## Fe₂Mn₆Pd [C2/m]
SevenNet-0 (machine-learned potential) results
remark: not the ground state
bulk modulus K: 195 GPa

## AlFe₁₄Ge [Cmmm]
DFT (PBEsol) results
bulk modulus K: 174 GPa

## CuIrNb₂Ti₂ [P4/mmm]
PET-MAD-S 1.6 (machine-learned potential) results
remark: doubtful: the cell is unstable against strain in DFT
bulk modulus K: 155 GPa

## As₂BaCa₂OSr [I4mm]
DFT (PBEsol) results
bulk modulus K: 53 GPa

## Hf4Pt3Co [Pm]
r2SCAN meta-GGA results
bulk modulus K: 183 GPa

## CdCl₆Si [R3̄]
PET-MAD-S 1.6 (machine-learned potential) results
bulk modulus K: 35 GPa

## Cu₅GeSn [P4/mmm]
PET-OMat-S (machine-learned potential) results
bulk modulus K: 105 GPa

## InV₃ [P4/mmm]
MACE-MPA-0 (machine-learned potential) results
bulk modulus K: 138 GPa

## AlC₂Cr₂Ta [P6₃/mmc]
DFT (PBEsol) results
bulk modulus K: 184 GPa

## AlCu₅Zn₄ [P4/mmm]
DFT (PBEsol) results
bulk modulus K: 137 GPa

## BiBr₆InK₂ [R3]
MACE-MPA-0 (machine-learned potential) results
bulk modulus K: 15 GPa

## MoNiRuW [Pmm2]
DFT (PBEsol) results
bulk modulus K: 295 GPa